{"formula": "AlH₂Cl + H₂ → AlH₃ + HCl (gas-phase protonolysis)", "xc": "ωB97X-D3(BJ)", "change in entropy from reactants to products at 298 K and 1 bar [J/(mol K)]": 10.5, "ΔZPE_rxn [kJ/mol]": 1.9}
{"formula": "gas-phase abstraction Si(CH3)3(N(CH3)2) + Cl → Si(CH2)(CH3)2(N(CH3)2) + HCl", "xc": "ωB97X-D3(BJ)", "change in entropy from reactants to products at 298 K and 1 bar [J/(mol K)]": 29.2, "ΔZPE_rxn [kJ/mol]": -17.8}
{"formula": "gas-phase reaction TiCpF3 → TiCpF2 + F", "xc": "PBE0-D3(BJ)", "ΔS(298 K, 1 bar) for the reaction [J/(mol K)]": 145}
{"formula": "MoBr₄ + HCOOH → Mo(HCOO)Br₃ + HBr (gas-phase protonolysis)", "xc": "ωB97X-D3(BJ)", "change in entropy from reactants to products at 298 K and 1 bar [J/(mol K)]": -11.1, "ΔZPE_rxn [kJ/mol]": -11.5}
{"formula": "ligand-exchange reaction HfI₄ + Al(N(CH₃)₂)3 → Hf(N(CH₃)₂)I3 + Al(N(CH₃)₂)2I in the gas phase", "xc": "ωB97X-D3(BJ)", "change in entropy from reactants to products at 298 K and 1 bar [J/(mol K)]": 37.9, "ΔZPE_rxn [kJ/mol]": 0.4}
{"formula": "ReF₆ + CH₃ → ReF₅ + CH₃F (abstraction, gas phase)", "xc": "ωB97X-D3(BJ)", "change in entropy from reactants to products at 298 K and 1 bar [J/(mol K)]": 16.8, "ΔZPE_rxn [kJ/mol]": 20.5}
{"formula": "oxidative addition Cu(acac)(g) + Si₂H₆(g) → Cu(SiH₃)₂(acac)(g)", "case": "acac: acetylacetonate", "xc": "ωB97X-D3(BJ)", "remark": "the bond is only partly broken in the product", "change in entropy from reactants to products at 298 K and 1 bar [J/(mol K)]": -155.6, "ΔZPE_rxn [kJ/mol]": 6.4}
{"formula": "the gas-phase ligand exchange Sn(C2H5)(CH3)3 + Zn(C2H5)2 → Sn(C2H5)2(CH3)2 + Zn(C2H5)(CH3)", "xc": "ωB97X-D3(BJ)", "change in entropy from reactants to products at 298 K and 1 bar [J/(mol K)]": -3.9, "ΔZPE_rxn [kJ/mol]": -0.2}
{"formula": "gas-phase oxidative addition of CH₃OH to Co(CH₂CHCH₂)(CO)₂ to form CoH(CH₂CHCH₂)(CH₃O)(CO)₂", "xc": "ωB97X-D3(BJ)", "remark": "a species has a lower, rearranged form; the path may end in a higher isomer of the product", "change in entropy from reactants to products at 298 K and 1 bar [J/(mol K)]": -174.0, "ΔZPE_rxn [kJ/mol]": 0.3}
{"formula": "MoBr₄ + Al(CH₃)₃ → Mo(CH₃)Br₃ + Al(CH₃)₂Br (gas-phase ligand exchange)", "xc": "ωB97X-D3(BJ)", "change in entropy from reactants to products at 298 K and 1 bar [J/(mol K)]": 18.7, "ΔZPE_rxn [kJ/mol]": 1.9}
{"formula": "gas-phase OA reaction Ir(acac)(cod) + SiH₂Cl₂ ⟶ Ir(SiH₂Cl)Cl(acac)(cod)", "case": "acac: acetylacetonate, cod: 1,5-cyclooctadiene", "xc": "ωB97X-D3(BJ)", "change in entropy from reactants to products at 298 K and 1 bar [J/(mol K)]": -191.3, "ΔZPE_rxn [kJ/mol]": 8.9}
{"formula": "WHF₅ + H₂ → WH₂F₄ + HF (gas-phase protonolysis)", "xc": "ωB97X-D3(BJ)", "change in entropy from reactants to products at 298 K and 1 bar [J/(mol K)]": 13.8, "ΔZPE_rxn [kJ/mol]": 14.0}
{"formula": "gas-phase reaction Al(CH₃CH(CH₃)O)(CH₃)I + HI → Al(CH₃CH(CH₃)O)I2 + CH₄", "xc": "ωB97X-D3(BJ)", "change in entropy from reactants to products at 298 K and 1 bar [J/(mol K)]": -15.2, "ΔZPE_rxn [kJ/mol]": 12.2}
{"formula": "gas-phase reaction RuCp2 + Si(OCH3)(OSiH3)3 → Ru(CH3O)Cp + Si(OSiH3)3(cyclo[CHCHCHCHCH])", "case": "second reactant: a molecular model of a methoxy group; surface modeled: silica", "xc": "ωB97X-D3(BJ)", "change in entropy from reactants to products at 298 K and 1 bar [J/(mol K)]": 34.5, "ΔZPE_rxn [kJ/mol]": -4.7}
{"formula": "ZrCl₄ + SiF₄ → ZrCl₃F + SiClF₃ (gas-phase ligand exchange)", "xc": "ωB97X-D3(BJ)", "change in entropy from reactants to products at 298 K and 1 bar [J/(mol K)]": 25.7, "ΔZPE_rxn [kJ/mol]": -1.4}
{"formula": "RuH₃(O)F + SiH₄ → RuH₄(O) + SiH₃F (gas-phase ligand exchange)", "xc": "ωB97X-D3(BJ)", "remark": "a species has a lower, rearranged form", "change in entropy from reactants to products at 298 K and 1 bar [J/(mol K)]": 0.0, "ΔZPE_rxn [kJ/mol]": 1.9}